Simulation summary

Formula, Space group, Case, Functional, Configuration-coordinate difference ΔQ between the q = 0 and q = -1 equilibrium geometries [amu^½ Å], ΔR_max between charge states 0 and -1 [Å]
β-silicon nitride, "P6₃/m, hexagonal", "C_Si-Ti_Si complex, total magnetization (μB): 0 for q = 0, 1 for q = -1, metastable minimum for q = 0", HISS, 0.96, 0.08